Computed values

Ge(110)-H surface, neutral Te atom on Ge's site, 1.36 nm² cell by HSE06-D3(BJ)//r2SCAN+rVV10 (remark: r2SCAN+rVV10 missed its lab check; includes a rearrangement of the surface) => segregation energy from the sixth atomic layer to the second atomic layer (negative if favourable) -1.06 eV